First-principles data

Crystal	Symmetry	Case	Method	Remark	Result
Ga6PAs5	Pm, monoclinic	Zn incorporated on the Ga sublattice (site 3 of 6), site fraction 1/12	DFT (LDA)	doubtful: it includes the strain energy of another functional's geometry	substitution energy 0.7 eV
SrYCuS3	P21/m	(010) surface, 5.8 Å film	r²SCAN+D3(BJ)	-	electron affinity (EA) 3.2 eV
BaPt2GeBi	P21/m, monoclinic	(100) slab, 9.5 Å thick film	DFT (PBEsol)	-	N(E) within ~0.2 eV of EF 0.533 states/eV per atom
ScCoGa3	Pm-3m	Si substituting for Ga (14-fold site), 1 in 18	DFT (r2SCAN)	-	substitution energy 0.1 eV
Mg2Cu3P	P63/mmc	Au substituting for Mg, 1 in 12	hybrid DFT (HSE06)	-	N(E) within ~0.4 eV of EF 0.156 states/eV per atom
B2NP	P-4m2, tetragonal	-	hybrid DFT (HSE06)	-	calculated widest gap in the density of states around EF 1.976 eV; calculated occupied-unoccupied gap 1.976 eV
Al6Cu3Co	P3m1, trigonal	Hg incorporated on the Al sublattice (site 6 of 6), site fraction 1/18	TM	doubtful: it includes the strain energy of another functional's geometry	substitution energy 0.9 eV
Al2ZnSc2	P4/mbm, tetragonal	(100) slab, 13.1 Å thick film	HSE12s	-	calculated electronic band gap 0.0 eV
BiTeS	C2/m	-	DFT (PBEsol)	-	minimum interatomic distance 2.697 Å
Ni2LaGeN	Cmcm, orthorhombic	(100) slab, 7.3 Å thick film	hybrid DFT (HSE06)	doubtful: it includes the strain energy of another functional's geometry	surface energy γ 1.5 J/m^2
MgKCl3	P4/mbm, tetragonal	-	hybrid DFT (HSE06)	-	calculated widest gap in the density of states around EF 5.923 eV; calculated occupied-unoccupied gap 5.923 eV
PdNb	C2/m, monoclinic	(100) slab, 9.1 Å thick film	DFT (LDA)	-	calculated electronic band gap 0.0 eV
Y2CoAl4Ge2	I4/mmm	-	hybrid DFT (HSE06)	-	calculated electronic band gap 0.0 eV
PbSnS2	P-1	neutral Sn vacancy, 32-atom cell, from the pure elements	DFT (PBEsol)	doubtful	defect formation energy 0.9 eV
Pb2MoO5	I4mm	-	hybrid DFT (HSE06)	-	median energy of optical excitations 7.378 eV
CaGe4O9	C2	-	DFT (r2SCAN)	-	E_f -2.1 eV per atom